Calculated properties

Crystal & System & Method & Remark & log10 of the ratio of the uptake rate on Ru(0001) to that on Al$_2$O$_3$ at 150 °C & log10 of the ratio of the uptake rate on Ru(0001) to that on Al$_2$O$_3$ at 250 °C & log10 of the ratio of the uptake rate on Ru(0001) to that on Al$_2$O$_3$ at 350 °C \\
\hline
bare Ru(0001) versus amorphous Al2O3 with 7.2 OH per nm² & initial uptake of bis(ethylcyclopentadienyl)ruthenium after the inhibitor butanal (100 Pa; a full layer wherever it stays), precursor at 10 Pa & transition-state theory on r2SCAN+rVV10 (no better than guessing on published processes) & this method missed its lab check on sticking probabilities; first steps on ideal surfaces, not a film's selectivity; one patch of a glass that a learned potential made; the slab has a lower form; this approach missed its lab check on selectivity; uptake on Al2O3 is rough; uptake on Ru(0001) is rough & 5.2 & 4.3 & 3.8 \\